Computed values

Zn at the Σ5 (210)[001] symmetric tilt grain boundary in bcc Mo (1.13 solute atoms per nm²) was studied in DFT (PBEsol) (remark: the same calculation in r2SCAN missed its lab check), where its ΔE_seg of the lowest-energy segregation site vs. the most stable bulk Mo site (negative = favourable) equals -0.56 eV.